Simulation summary

PW91 gives the (010) surface of Mg2STe [Cm] (10.8 Å film) (remark: doubtful: it includes the strain energy of another functional's geometry) a surface energy of 0.37 J m⁻².
r²SCAN gives a (10-10) film of Ru (about 12 Å thick, with Cu for the outermost Ru) a theoretical energy band gap of 0.00 eV.
LDA predicts that Cd substituting for Al in In2AlSb3 [P3m1] (1 in 4) (remark: doubtful) has a cell spin magnetic moment of 0.000 Bohr magnetons and a largest local magnetic moment (spin contribution) of 0.000 Bohr magnetons.
PET-OMat-S (machine-learned potential) gives TaNbCN [R3m, No. 160] a formation energy of -0.82 eV atom⁻¹.
GGA-PBEsol predicts that V$_{5}$CrSi$_{2}$ [P$\bar{4}$m2, No. 115] has a formation energy of -0.52 eV atom⁻¹.
GGA-PBEsol predicts that a neutral missing Ta atom in Ta$_{6}$CN$_{2}$ [P312, No. 149] (27-atom cell) has a N(E) within ~0.4 eV of E$_{F}$ of 0.375 states/eV per atom.
GGA-PBE predicts that AuCu$_{2}$Sn(010) surface [Cmcm, No. 63] (9.6 Å film) (remark: doubtful: it includes the strain energy of another functional's geometry) has a surface energy of 0.60 J m⁻².
GGA-PBEsol predicts that Hf$_{2}$ZrMoC$_{4}$(010) surface [C2/m, No. 12] (6.5 Å film) has an E$_{vac}$ − E$_{F}$ of 3.41 eV.